{"compound": "PuPaK2O6", "space_group": "P4/mmm, no. 123", "method": "r2SCAN", "volume [Å³ per atom]": 16.0}
{"compound": "Hg2TeO3 (mercury(I) tellurite)", "space_group": "Pma2, no. 28", "method": "r²SCAN+rVV10", "zz component of the Hg electric-field-gradient tensor in its principal axis system [×10²¹ V/m²]": -54.8, "Hg quadrupolar asymmetry parameter η_Q": 0.38, "Hg quadrupolar coupling magnitude [MHz]": 513, "frequency of the uppermost Hg NQR line [MHz]": 263}
{"compound": "Sb2TeSe2", "space_group": "R3m, no. 160", "system": "manganese replacing antimony (Mn_Sb), site 3a at 0 0 0.21, in the growth that favours it most", "method": "r²SCAN+rVV10 with HSE06 band edges", "remark": "further charges may be stable", "defect formation energy E^f for a mid-gap Fermi level [eV]": -0.07}
{"compound": "CuAu-ordered Ga0.5Al0.5N", "method": "r2SCAN", "rms atomic displacement of gallium per Cartesian direction at 0 K [Å]": 0.035, "rms atomic displacement of aluminum per Cartesian direction at 0 K [Å]": 0.042, "rms atomic displacement of nitrogen per Cartesian direction at 0 K [Å]": 0.048}
{"compound": "RuHgKCl6", "space_group": "P312, no. 149", "method": "r²SCAN+rVV10", "Cl quadrupolar asymmetry parameter η_Q": 0.98}
{"compound": "Ba2Ir2In3", "space_group": "C2/m", "system": "193Ir Mössbauer spectrum", "method": "r2SCAN", "QS(Ir) [mm/s]": 4.20, "zz component of the Ir electric-field-gradient tensor in its principal axis system [×10²¹ V/m²]": 25.3, "Ir quadrupolar asymmetry parameter η_Q": 0.69}
{"compound": "CaFe2O4-type Gd2BaO4", "system": "neutral vacancy on the gadolinium sublattice (V_Gd), site 4c at 0.08 0.25 0.39, Gd-rich", "method": "r2SCAN", "energy of formation [eV]": 12.26}
{"compound": "ZnIrNb2", "space_group": "Pmmm, no. 47", "method": "r2SCAN", "Ir quadrupolar coupling magnitude [MHz]": 261, "frequency of the uppermost Ir NQR line [MHz]": 145}